According to r2SCAN+rVV10, an orthorhombic In4AlN5(100) slab (Cmc21, No. 36) has an E_surf of 1.88 J m-2.
According to Meep, on r2SCAN with the gap of HSE06, tetragonal zinc tantalate (ZnTa2O6) (P42/mnm, No. 136) has an ER of the wire-grid polarizer (WGP) at 193 nm of 35.0 dB and a TM transmittance of the wire-grid polarizer at 193 nm of 23 %.
According to r2SCAN+rVV10, WOCl4 (I4) has a net spin moment of 0.00 Bohr magnetons per atom.
At the Meep, on r2SCAN+rVV10 level, BiInO2 (R-3m) shows an ER of the wire-grid polarizer (WGP) at 193 nm of 13.2 dB and a TM transmittance of the wire-grid polarizer at 193 nm of 26 %.
According to HSE06, orthorhombic AlSnO2(BO3) (Cmc21, No. 36) has a calculated band gap E_g of 4.26 eV.
At the r2SCAN+D4 level, trigonal Ga4TeSe3 (P3m1, No. 156) shows an average volume per atom of 26.1 Å³ per atom.
According to r2SCAN, rhombohedral Y2Mn2Co15 (R-3m, No. 166) has an average volume per atom of 12.8 Å³ per atom.
At the r2SCAN level, tetragonal lithium strontium vanadate (LiSrVO4) (I-4, No. 82) shows a calculated minimum direct energy gap of 4.04 eV.
According to r2SCAN, monoclinic NaSrCa2Nb4O12 (Pm, No. 6) has a transparency bandwidth above the lowest plasmon energy of 2.56 eV, a width of the photon-energy interval showing hyperbolic behaviour of 0.00 eV, a chroma in the L*a*b* color space of 49, a L* colour parameter of 29, an a* of 49 and a color coordinate b* of 3.
In experiments on GaAs (F-43m), the shear modulus is 46.6 GPa and the Young's modulus is 119 GPa (single crystal). According to r2SCAN, zinc blende gallium arsenide (F-43m, No. 216) has a modulus of rigidity of 48 GPa and a Young's modulus of elasticity of 117 GPa.
According to Boltzmann equation in r2SCAN+U, CaCo3O(PO4)3 (P21/m) (remark: without scattering by spins) has a lattice thermal conductivity anisotropy κ_max/κ_min at 300 K (r2SCAN+U, BTE) of 1.79, a r2SCAN+U BTE phonon thermal conductivity κ_ph in the direction of poorest heat conduction at 300 K of 1.48 W/m-K, an average lattice thermal conductivity at 300 K from the Boltzmann transport equation with r2SCAN+U of 1.96 W/m-K and an average lattice thermal conductivity at 300 K for a grain size of 50 nm (r2SCAN+U) of 1.6 W/m-K.
According to r2SCAN+rVV10, orthorhombic Rb2AgInSb2 (Ibam, No. 72) has a calculated band gap E_g of 0.00 eV.
At the r2SCAN level, Ra4Ba2Hf5TiO18 (C2/m) shows a bulk modulus B of 169 GPa.
At the r2SCAN level, hexagonal Ba3WC3 (P63, No. 173) (remark: the magnetic order is undecided) shows a maximum local moment m_max of 0.17 μ_B, a saturation magnetic polarisation J_s of 0.00 T and a lowest energy among non-FM spin configurations, referenced to FM of -1 meV per magnetic atom.
According to LDA, MgPdS2 (C2/m) has a net spin moment of 0.00 Bohr magnetons per atom.
At the r2SCAN+rVV10 level, RuOs3Ge4 (R3) shows a net spin moment of 0.00 Bohr magnetons per atom.